Task: estimate the DFT-PBEsol result for LaYPt2 in Amm2.
Answer: average DOS within approximately ±0.2 eV of the Fermi level 0.655 states/eV per atom, mean carrier speed at the Fermi energy 4.856 10⁵ m/s, Hill shear modulus 31.16 GPa, Young's modulus E in the Hill approximation 84.91 GPa, isotropic Poisson ratio (VRH) 0.362 and longitudinal sound speed in the polycrystalline material 3.590 km/s

Q: What does rVV10 give for SnS2 in R-3m (on the lattice of ZrS2)?
A: The lowest Γ-point phonon frequency excluding acoustic modes (imaginary reported as negative) is 180.6 cm-1.

Task: estimate the HSE06+D3(BJ) result for BiAsSe in C2/m.
Answer: calculated bandgap energy 0.00 eV

Q: What does DFT-PBEsol give for BeCdZn2Se4 in R3m?
A: The Debye temperature derived from elastic moduli is 261.9 K.